O₂(ads) → 2 O(ads) on the Ir(211) surface with a preadsorbed hfac coverage of 1.6 nm⁻² (1.82 nm² cell, hfac: hexafluoroacetylacetonate) was studied in harmonic transition-state theory on optB88-vdW//rev-vdW-DF2 (remark: the same calculation in rev-vdW-DF2 missed its lab check on clean surfaces' barriers), where its log₁₀ of the forward rate constant kf (s⁻¹) at 200 °C equals 13.0, its log₁₀ of the forward rate constant kf (s⁻¹) at 300 °C equals 13.1, its log₁₀ of the forward rate constant kf (s⁻¹) at 400 °C equals 13.1 and its common logarithm of the rate constant of the back reaction in s⁻¹ per site, at 300 °C and unit coverages equals -4.2.

the reaction MoH2(Cp)* → MoH(Cp)* + H* on Mo(321) was studied in harmonic transition-state theory on r²SCAN+rVV10//rev-vdW-DF2 (remark: the same calculation in rev-vdW-DF2 missed its lab check on barriers), where its log₁₀ of the forward rate constant kf (s⁻¹) at 200 °C equals 10.4, its log₁₀ of the forward rate constant kf (s⁻¹) at 300 °C equals 10.9, its log₁₀ of the forward rate constant kf (s⁻¹) at 400 °C equals 11.3 and its common logarithm of the rate constant of the back reaction in s⁻¹ per site, at 300 °C and unit coverages equals 9.2.

the reaction CH3CH2I* → CH2CH2I* + H* on Rh(111) precovered with 5.0 I per nm² (1.01 nm² cell) was studied in harmonic transition-state theory on r²SCAN+rVV10//rev-vdW-DF2 (remark: the same calculation in rev-vdW-DF2 missed its lab check on clean surfaces' barriers; the slab's lower magnetic state isn't used), where its log₁₀ of the forward rate constant kf (s⁻¹) at 200 °C equals 1.9, its log₁₀ of the forward rate constant kf (s⁻¹) at 300 °C equals 3.7, its log₁₀ of the forward rate constant kf (s⁻¹) at 400 °C equals 5.0 and its log10 of the reactive sticking probability at 300 °C, assuming no blocking by the layer equals -7.0.